{"compound": "Ba₂Bi₂Zn", "space_group": "Ibam", "method": "HSE06 hybrid DFT", "calculated minimum direct band gap [eV]": 0.847}